Formula	Symmetry	System	Method	Work function φ [eV]
RuCo$_4$Al$_5$ (110)	P4/mmm, no. 123	film thickness 8.1 Å	HSEsol	4.8
Ti$_2$Rh (001)	Cmcm, no. 63	film thickness 8.7 Å	r²SCAN	4.4
Sc3CoCu2	Cmmm	(010) surface, 20.2 Å film	HSE12s	3.7
orthorhombic SrPtCuAl5 (010) surface	Imm2	film thickness 7.3 Å	BEEF-vdW	4.0